Calculated properties

## RuBeGe (I4mm)
r²SCAN results
cell volume per atom: 12.0 Å^3/atom